Computed values

## Cs2PaBr2Cl4 in #12
r²SCAN+rVV10 results
Cs-site Vzz: 1.30 ×10²¹ V/m²
Cs-site field-gradient asymmetry parameter: 0.43
absolute value of the nuclear quadrupole coupling constant of cesium: 0.108 MHz
frequency of the uppermost Cs NQR line: 0.023 MHz
Br-site Vzz: 7.13 ×10²¹ V/m²
Br-site field-gradient asymmetry parameter: 0.47

## LaY2Ni2B2N3 in #139
r2SCAN results
La-site Vzz: 10.2 ×10²¹ V/m²
La-site field-gradient asymmetry parameter: 0.00
absolute value of the nuclear quadrupole coupling constant of lanthanum: 50.7 MHz
frequency of the uppermost La NQR line: 10.9 MHz
Y-site Vzz: 0.20 ×10²¹ V/m²
Y-site field-gradient asymmetry parameter: 0.00

## Rb3ScU2Se6 in C2/m
r²SCAN+rVV10 results
Sc-site Vzz: 0.106 ×10²¹ V/m²
Sc-site field-gradient asymmetry parameter: 0.95
absolute value of the nuclear quadrupole coupling constant of scandium: 0.565 MHz
frequency of the uppermost Sc NQR line: 0.109 MHz

## Zr6NiS2 in #189
r2SCAN results
Ni-site Vzz: 2.34 ×10²¹ V/m²
Ni-site field-gradient asymmetry parameter: 0.00
absolute value of the nuclear quadrupole coupling constant of nickel: 9.15 MHz
frequency of the uppermost Ni NQR line: 4.58 MHz
S-site Vzz: -1.54 ×10²¹ V/m²
S-site field-gradient asymmetry parameter: 0.00